ZnNiCoTi (F-43m), (110) surface plane, 4.1 Å thick film by r²SCAN+rVV10 → density of states within about 0.2 eV of the Fermi energy 0.672 states/eV per atom
fluorite-type Sn2Pt (Fm-3m), (311) surface plane, 5.8 Å thick film by r²SCAN+rVV10 → density of states within about 0.2 eV of the Fermi energy 0.428 states/eV per atom